PBE+U predicts that rutile VO2 in P42/mnm has a magnetic moment of 0.33 μB per atom.